DFT results

Ag2In2MgSr in P-3m1, +1.5% shear strain between [1-100] and [0001] / PET-MAD-S 1.6 (machine-learned potential) / strain energy per atom 0.237 meV/atom / shear stress σ_s 0.194 GPa
half-Heusler PdSbY, -1.2% biaxial strain in the (001) plane / SevenNet-l3i5 (machine-learned potential) / strain energy per atom 2.744 meV/atom / average of the two in-plane principal stresses (tension taken as positive) -1.531 GPa
In2AlGaAs2Sb2 in Pm, -3% biaxial strain in the (001) plane / r²SCAN / strain energy per atom 19.08 meV/atom / average of the two in-plane principal stresses (tension taken as positive) -3.531 GPa
Ga2SiTe in I-42d, -1% uniaxial strain along [001] / r²SCAN / strain energy per atom 0.557 meV/atom / applied uniaxial stress (σ > 0 for tension) -0.687 GPa
ordered ZnS0.5Se0.5 in P-4m2, +2.4% biaxial strain in the (001) plane, other dimensions held / GGA-PBEsol / strain energy per atom 11.04 meV/atom / average of the two in-plane principal stresses (tension taken as positive) 3.378 GPa
hexagonal-diamond germanium in P6_3/mmc, +2.4% biaxial strain in the (11-20) plane, other dimensions held / vdW-DF3-opt2 / strain energy per atom 12.72 meV/atom / average of the two in-plane principal stresses (tension taken as positive) 3.457 GPa
In3Al2P4Sb in R3m, +4.5% biaxial strain in the (0001) plane / r²SCAN / strain energy per atom 41.41 meV/atom / average of the two in-plane principal stresses (tension taken as positive) 5.447 GPa
Mg2SnPbS2Se2 in Cm, -2% uniaxial strain along [001] / PET-OMAD-S (machine-learned potential) / strain energy per atom 1.589 meV/atom / applied uniaxial stress (σ > 0 for tension) -1.060 GPa
Cs2H4Mg in I4/mmm, -0.8% uniaxial strain along [100] / AM05 / strain energy per atom 0.138 meV/atom / applied uniaxial stress (σ > 0 for tension) -0.279 GPa
rock-salt niobium carbide in Fm-3m, +2% biaxial strain in the (110) plane, other dimensions held / MEAM (force field) / strain energy per atom 22.25 meV/atom / average of the two in-plane principal stresses (tension taken as positive) 14.35 GPa
Au2S4SiZn in Pmn2_1, -3.6% biaxial strain in the (001) plane, other dimensions held / r²SCAN / strain energy per atom 14.08 meV/atom / average of the two in-plane principal stresses (tension taken as positive) -3.437 GPa
SiGe in P63mc, +0.5% biaxial strain in the (10-10) plane / LDA / strain energy per atom 0.644 meV/atom / average of the two in-plane principal stresses (tension taken as positive) 0.991 GPa
Mg6SSe2Te3 in Pm, +2.4% biaxial strain in the (100) plane / r²SCAN / strain energy per atom 6.897 meV/atom / average of the two in-plane principal stresses (tension taken as positive) 1.575 GPa
CdPb4STe4 in R-3m, +1% uniaxial strain along [1-100] / MACE-MPA-0 (machine-learned potential) / strain energy per atom 0.393 meV/atom / applied uniaxial stress (σ > 0 for tension) 0.384 GPa
SrMg2P2 in P-3m1, +2.4% uniaxial strain along [0001], other dimensions held / PET-MAD-S 1.6+D3(BJ) (machine-learned potential) / strain energy per atom 4.186 meV/atom / applied uniaxial stress (σ > 0 for tension) 2.388 GPa
BrCd3I2P in Pm, +0.75% uniaxial strain along [010] / r²SCAN / strain energy per atom 0.219 meV/atom / applied uniaxial stress (σ > 0 for tension) 0.258 GPa
Br2Li5N in Immm, +1.12% shear strain between [010] and [100] / rSCAN / strain energy per atom 0.167 meV/atom / shear stress σ_s 0.277 GPa
ordered AlAs0.5Sb0.5 in P-4m2, -2.4% biaxial strain in the (001) plane / SCAN+rVV10 / strain energy per atom 9.979 meV/atom / average of the two in-plane principal stresses (tension taken as positive) -2.636 GPa
BaF5Y in P4/mmm, -2.25% biaxial strain in the (001) plane / r2SCAN+D3(BJ) / strain energy per atom 9.659 meV/atom / average of the two in-plane principal stresses (tension taken as positive) -5.120 GPa
half-Heusler BiCoZr, +2% uniaxial strain along [110], other dimensions held / GGA-PBEsol / strain energy per atom 5.129 meV/atom / applied uniaxial stress (σ > 0 for tension) 4.173 GPa
BaBi2S5Sr in Cm, +2.4% shear strain between [100] and [010] / r²SCAN / strain energy per atom 1.313 meV/atom / shear stress σ_s 0.594 GPa
MgCdSi2P4 in I-4, -1.2% biaxial strain in the (001) plane / r²SCAN / strain energy per atom 1.896 meV/atom / average of the two in-plane principal stresses (tension taken as positive) -1.220 GPa
pyrite-type platinum diantimonide in Pa-3, -2.25% biaxial strain in the (001) plane, other dimensions held / HSE / strain energy per atom 24.06 meV/atom / average of the two in-plane principal stresses (tension taken as positive) -8.066 GPa
zinc titanium nitride (ZnTiN2) in I-42d, +3.38% shear strain between [001] and [100] / GGA-PBEsol / strain energy per atom 3.387 meV/atom / shear stress σ_s 2.726 GPa